Sc-doped Σ7 (321)[1̄11] symmetric tilt grain boundary of bcc Mo, GB solute coverage = 1.08 atoms nm⁻²; RPBE (remark: the same calculation in r2SCAN missed its lab check); minimum segregation energy over all sites, relative to the most stable bulk Mo site (negative if bound) -0.73 eV